First-principles data

Rb₄RhSbCl₁₂ [#123] by r²SCAN + SOC -> spin splitting ΔE_VB 0.00 meV, α (VB spin splitting) 0.00 eV Å, conduction-electron spin splitting 0.00 meV, SOC-induced spin-splitting parameter α (conduction band) 0.00 eV Å
La5O4F7 [C2] by r²SCAN + SOC -> spin splitting ΔE_VB 0.00 meV, conduction-electron spin splitting 0.00 meV